Calculated properties

Within DFT (r2SCAN), Ti2SiSn (space group No. 119) (in the unit cell of Ti2AlSn) is found to have an ab-plane ρ × λ of 14.45 10⁻¹⁶ Ω m² and a ρ0 × λ (∥ c) of 11.18 10⁻¹⁶ Ω m².
Within hybrid DFT (HSE06), MnNaSb (space group No. 129) (uniaxial strain ∥ [100]: -1.5%, transverse dimensions constant) is found to have a net spin moment of 0.0 Bohr magnetons per atom.
Within HISS, GeS2 (space group No. 122) is found to have a theoretical energy band gap of 4.3 eV. As measured, GeS2 (amorphous) has an optical gap of 3.07 eV.
AlInAg2S2Se2 (space group No. 5) was studied in PBEsol+D3(BJ) (remark: doubtful: it includes the strain energy of another functional's geometry), where its ΔHf equals -0.5 eV per atom.
Be2Hf (space group No. 191) was studied in DFT (r2SCAN), where its near-Fermi-level density of states (DOS, window half-width ≈ 0.2 eV) equals 0.488 states/eV per atom, its mean Fermi speed equals 5.565 10⁵ m/s, its orientationally averaged unscreened plasma frequency equals 5.542 eV, its ħω_p,ab equals 5.062 eV, its unscreened plasma frequency along c equals 6.395 eV and its direction-averaged resistivity scaling figure of merit (ρ0λ) equals 9.035 10⁻¹⁶ Ω m².
Li2Mg2TlGaO6 (space group C2) (+1.5% biaxial strain in the (001) plane) was studied in r2SCAN+D3(BJ), where its average volume per atom equals 10 Å³/atom.
SnZn2Ca (space group No. 225) was studied in PET-MAD-S 1.6 (machine-learned potential), where its elastic stiffness coefficient c11 equals 58.12 GPa, its elastic stiffness coefficient c12 equals 43.88 GPa, its elastic stiffness coefficient c13 equals 39.91 GPa, its elastic stiffness coefficient c33 equals 63.42 GPa and its elastic stiffness coefficient c44 equals 3.71 GPa.
Within r2SCAN+SOC, SnIn2AgAu2 (space group No. 115) is found to have a near-Fermi-level density of states (DOS, window half-width ≈ 0.2 eV) of 0.346 states/eV per atom.